* InGaZnO4 (amorphous), H atom (of a hydroxyl; nearest O at 0.970 and 2.23 Å; its O has Zn at 2.00 Å (which has 4 O), In at 2.17 Å (5 O)) at interstitial H (charge +1; as a hydroxyl; nearest metals Zn at 2.4 Å, Ga at 2.5 Å, In at 2.8 Å, In at 2.9 Å and Zn at 2.9 Å): r2SCAN (remark: such values missed their lab check, which had only other elements; a learned potential made the glass; includes a lasting rearrangement of the glass) ²H C_Q 0.285 MHz, electric-field-gradient (EFG) asymmetry η 0.02